Simulation summary

With r2SCAN+rVV10, we obtain for CrMo2Te2Se4 in Pc a C11 of 44.3 GPa, a C12 of 13.6 GPa, a C13 of 12.2 GPa, a C22 of 131 GPa, a C23 of 56.0 GPa and a C33 of 133 GPa. Calculations on Fe2Pt3Zn in P4/mmm with r2SCAN yield a C11 of 362 GPa, a C12 of 105 GPa, a C13 of 168 GPa, a C33 of 289 GPa, a C44 of 98.5 GPa and a C66 of 56.3 GPa.